* the aqueous cleavage of the Hf-O bond of Hf(OH)2F-OHf(OH)3 (a cluster model of HfO2) by H3PO4, 3 further explicit waters, etchant at 1 mol/L, a path on which the metal first binds the new group: r²SCAN-D4/SMD//B3LYP-D4 (remark: this method missed its lab check; the change with temperature is unreliable; the metal has fewer neighbors than in many solids, so may react far more easily than its film; the metal may hold too few waters; ωB97M-V's barriers on metals are below measured ones; forms with a further bridge, which can be much lower, were left out) log10 of the Eyring rate per bond in s⁻¹ (80 °C, 1 mol/L of etchant) 6.1, log10 of the Eyring rate per bond in s⁻¹ (160 °C, 1 mol/L of etchant) 7.0
* HF2⁻-mediated Ga–N bond scission in the GaN model cluster Ga(NH2)2(NH3)-NHGa(NH2)2(NH3) in water, 3 further explicit waters, etchant at 1 mol/L, a path on which the metal first binds the new group: LC-ωPBE-D3(BJ)/SMD//B3LYP-D4 (remark: this method missed its lab check; the change with temperature is unreliable; the metal has fewer neighbors than in many solids, so may react far more easily than its film; the metal may hold too few waters; ωB97M-V's barriers on metals are below measured ones; forms with a further bridge, which can be much lower, were left out) log10 of the Eyring rate per bond in s⁻¹ (80 °C, 1 mol/L of etchant) 4.6
* the aqueous cleavage of the B-O bond of B(OH)2-OSi(OH)3 (a cluster model of borosilicate glass) by HF, 2 further explicit waters, etchant at 1 mol/L, associative path: PBE0-D3(BJ)/SMD//B3LYP-D4 (remark: this method missed its lab check; the change with temperature is unreliable) log10 of the Eyring rate per bond in s⁻¹ (80 °C, 1 mol/L of etchant) 2.7
* aqueous-phase oxidation of Si(OH)3-SiH2SiH3 (a model cluster for silicon) by HO2⁻ at the Si-Si bond, 3 further explicit waters, etchant at 1 mol/L, multistep oxidation: ωB97M-V/C-PCM//B3LYP-D4 (remark: this method missed its lab check; the change with temperature is unreliable) log10 of the Eyring rate per bond in s⁻¹ (80 °C, 1 mol/L of etchant) 7.6
* Zr–N bond scission by H3PO4(aq) in the Zr(OH)3-NHZr(OH)3 cluster model of an oxidized Zr nitride surface, 3 further explicit waters, etchant at 1 mol/L, a path on which the metal first binds the new group: ωB97M-V/C-PCM//B3LYP-D4 (remark: this method missed its lab check; the change with temperature is unreliable; the metal has fewer neighbors than in many solids, so may react far more easily than its film; the metal may hold too few waters; ωB97M-V's barriers on metals are below measured ones; forms with a further bridge, which can be much lower, were left out) log10 of the Eyring rate per bond in s⁻¹ (80 °C, 1 mol/L of etchant) 1.9, log10 of the Eyring rate per bond in s⁻¹ (160 °C, 1 mol/L of etchant) 4.0
* aqueous cleavage of the Si-N bond of Si(OPO(OH)2)(OH)2-NHSiH3 (a cluster model of nitride in phosphoric acid) by HF2⁻ with NH4⁺, 3 further explicit waters, etchant at 1 mol/L, its parts already together, associative path: r²SCAN-D4/SMD//B3LYP-D4 (remark: this method missed its lab check; the change with temperature is unreliable; ωB97M-V's Si-N barriers are far below those from measured etch rates) log10 of the Eyring rate per bond in s⁻¹ (80 °C, 1 mol/L of preassociated etchant) 10.1
* HF2⁻-mediated Si–Ge bond scission in the SiGe model cluster Si(OH)F2-GeH3 in water, 3 further explicit waters, etchant at 1 mol/L, associative path: r²SCAN-D4/SMD//B3LYP-D4 (remark: this method missed its lab check; the change with temperature is unreliable; ωB97M-V's barriers for Ge and SiGe are far above those from measured etch rates) log10 of the Eyring rate per bond in s⁻¹ (80 °C, 1 mol/L of etchant) 7.1
* aqueous cleavage of the Si-O bond of Si(OSiH3)2(CH3)-OSiH3 (a cluster model of a low-k organosilicate) by water (helped by acetic acid), 3 further explicit waters, etchant at 1 mol/L, associative path: LC-ωPBE-D3(BJ)/SMD//B3LYP-D4 (remark: this method missed its lab check; the change with temperature is unreliable) log10 of the Eyring rate per bond in s⁻¹ (80 °C, 1 mol/L of etchant) -2.4